{"formula": "4H-SiC", "sg": "P63mc", "case": "Hf on Si's site, 4H polytype, quasi-cubic (k) Si site, neutral, 1e20 defects/cm³, averaged over directions", "xc": "r2SCAN + T-matrix and Boltzmann transport", "remark": "this method missed its lab check", "lattice thermal conductivity at 200 K [W/(m K)]": 181, "lattice thermal conductivity at 400 K [W/(m K)]": 109, "lattice thermal conductivity at 600 K [W/(m K)]": 79.9}
{"formula": "zinc-blende GeSi", "sg": "F-43m", "case": "Mg on Si's site", "xc": "r2SCAN with HSE06 band edges", "remark": "a charge may not be stable", "transition level above valence band (0/-1) [eV]": 0.35, "transition level below conduction band (0/-1) [eV]": 0.74, "transition level above valence band (-1/-2) [eV]": 0.56, "transition level below conduction band (-1/-2) [eV]": 0.53}
{"formula": "Cu", "sg": "Fm-3m", "case": "I(i) defect, I pushes one Cu aside and takes its lattice position, HI/H2 atmosphere at 1 bar of each gas, barring compound formation", "xc": "PBEsol on rescaled r2SCAN geometries", "remark": "not checked against measurements; the small cell strains the interstitial, raising its energy", "log10 of the solubility in I atoms per host atom (100 °C)": -85.3, "log10 of the solubility in I atoms per host atom (400 °C)": -49.0, "log10 of the solubility in I atoms per host atom (800 °C)": -32.1}
{"formula": "α-cristobalite SiO2(101) with 4.9 Q3 silanols (single Si-OH) per nm²", "case": "reaction O-Si(nPr)(OMe)2* + H2O → O-Si(OH)(OMe)2* + C3H8 (co-reactant's ligand exchange; following O-H* + Si(nPr)(OMe)3 → O-Si(nPr)(OMe)2* + MeOH; the grafted Si is bonded to one O of the surface), slab model with a 1.63 nm² lateral cell", "xc": "r2SCAN+rVV10", "Bader charge of the reacting Si atom at the transition state [e]": 3.26, "Bader charge of the reacting C atom at the transition state [e]": -0.62, "Bader charge of the reacting O atom at the transition state [e]": -1.31, "Bader charge of the reacting H atom at the transition state [e]": 0.42}
{"formula": "Ge–Ge bond scission by OH⁻ in water for the germanium model cluster GeF3–GeH3", "case": "explicit solvation by 3 further H2O, 1 mol dm⁻³ etchant, by an associative mechanism", "xc": "LC-ωPBE-D3(BJ)/SMD//B3LYP-D4", "remark": "this method missed its lab check; ωB97M-V's barriers for Ge and SiGe are far above those from measured etch rates", "Gibbs energy barrier at 25 °C (largest rise from the reactants or any minimum reached first) [kJ/mol]": 147.5, "log10 of the Eyring rate per bond in s⁻¹ (25 °C, 1 mol/L of etchant)": -13.1}
{"formula": "polar orthorhombic (Pca21) Hf0.5Zr0.5O2 with Y on 6.25% of the cation sites and compensating vacancies on 1.56% of the O sites", "case": "(001) film at 0% biaxial strain, one quasi-random Hf15Zr15Y2O63 cell, single domain, axis 1 the long one and 3 along the polarization as counted from fluorite", "xc": "r2SCAN+rVV10", "remark": "not checked against measurements", "piezoelectric constant e33 [C/m²]": -1.42, "piezoelectric constant e31 [C/m²]": -1.28, "piezoelectric constant e32 [C/m²]": -1.56, "piezoelectric constant e15 [C/m²]": -0.18, "piezoelectric constant e24 [C/m²]": 0.65}
{"formula": "Cl_Si at the Σ11 (113)[1-10] symmetric tilt grain boundary in CaF2-type NiSi2", "case": "Γ = 1/0.72 atoms/nm²", "xc": "GGA-PBEsol", "remark": "not checked against measurements", "Rice-Wang change in the work of separation per solute atom (negative if embrittling) (solute at its most stable site on either fracture surface) [eV]": -1.81}
{"formula": "hafnium germanide Hf2Ge", "sg": "I4/mcm", "case": "crystal structure from r2SCAN", "xc": "r2SCAN with spin–orbit coupling + Boltzmann transport with a constant mean free path", "remark": "the same calculation in r2SCAN missed its lab check; so anisotropic that a polycrystal's value can lie far from the mean", "apparent carrier density from the size of the mean Hall coefficient at 295 K [×10²² cm⁻³]": 1.04, "Hall mobility at 295 K per nm of mean free path [cm²/(V s)]": 3.11}
{"formula": "an isolated pair of neutral Cr and Sb atoms", "case": "lowest electronic state found", "xc": "scalar-relativistic r2SCAN", "energy of the next electron configuration found above the lowest (1.1 Å apart) [eV]": 0.05, "energy of the next electron configuration found above the lowest (1.2 Å apart) [eV]": 0.09, "energy of the next electron configuration found above the lowest (1.3 Å apart) [eV]": 0.32, "energy of the next electron configuration found above the lowest (1.4 Å apart) [eV]": 0.31, "energy of the next electron configuration found above the lowest (1.5 Å apart) [eV]": 0.16, "energy of the next electron configuration found above the lowest (1.6 Å apart) [eV]": 0.10}
{"formula": "+2 charge state of the peroxide created when holes self-trap in amorphous 1:3:2 In-Ga-Zn oxide", "case": "within a few Å of an O site at EV, initially d(O–Ga) = 1.91 Å, d(O–Zn) = 1.94 Å and d(O–In) = 2.02 Å", "xc": "HSE", "remark": "a learned potential made the glass; not checked against measurements, and a related check on crystals missed; one site in one model", "transition level below conduction band (+2/0) [eV]": 2.31, "transition level above valence band (+2/0) [eV]": 0.46}
{"formula": "BHF2 on the (110) surface of molybdenum", "xc": "RPBE//rev-vdW-DF2", "remark": "the same calculation in rev-vdW-DF2 missed its lab check", "adsorption energy (negative if bound) [eV]": -0.53, "formation energy (against HF(g), BH3(g) and H2(g)) [eV]": -3.25}
{"formula": "5-layer WSe2 slab with the stacking sequence AbA-CaC-AbA-CaC-AbA", "case": "atomic planes listed from the bottom, A/B/C for anions and a/b/c for cations", "xc": "rev-vdW-DF2", "remark": "not checked against measurements", "lattice constant (fixed at the lone layer's) [Å]": 3.299, "interlayer binding energy (per interface) [meV/Å²]": 22.47, "electrostatic potential step (vacuum above minus below) [mV]": 0.0, "out-of-plane 2D polarization (positive upward) [pC/m]": 0.000}
{"formula": "polar orthorhombic (Pca21) HfO2 with Co on 6.25% of the cation sites and compensating vacancies on 3.12% of the O sites", "case": "stress-free, one quasi-random Hf30Co2O62 cell, single domain, axis 1 the long one and 3 along the polarization as counted from fluorite", "xc": "HSE", "remark": "not checked against measurements", "piezoelectric constant d33 [pm/V]": -1.1, "piezoelectric constant d31 [pm/V]": -4.2, "piezoelectric constant d32 [pm/V]": -2.0, "piezoelectric constant d15 [pm/V]": -4.1, "piezoelectric constant d24 [pm/V]": 4.9, "piezoelectric constant d33,f of a clamped film (along c) [pm/V]": -2.74}
{"formula": "Mo(NtBu)2(NMe2)2 adsorbed on hydroxylated monoclinic HfO2(-111), with 2.3 terminal OH and 2.3 bridging OH per nm²", "case": "molecular adsorption, coverage 0.57 nm⁻²", "xc": "HSE06-D3//r2SCAN+rVV10", "remark": "not checked against measurements", "adsorption energy (negative if bound) [eV]": -2.13}
{"formula": "an extra Sb atom in amorphous Al2O3", "case": "Fermi level at mid-gap", "xc": "r²SCAN", "remark": "not checked against measurements; a learned potential made the glass", "most stable charge state [e]": 1}
{"formula": "Y in place of Hf at the head-to-tail 90° domain wall on (011) in polar orthorhombic (Pca21) Hf0.5Zr0.5O2", "case": "a twin that exchanges b and c, by the operation (a,c,b), cations ordered in planes that alternate along a, charge -1, defect at (0, 0, 0) of the non-polar parent's cell, one defect per 75 Å² of wall", "xc": "HSE06 on r2SCAN+rVV10 geometries", "remark": "not checked against measurements; the periodic cell distorts the wall's potential step; a deeper place may be missing; uncorrected for its images' field, which can attract the wall", "binding energy to the wall (positive if they attract) [eV]": 0.058}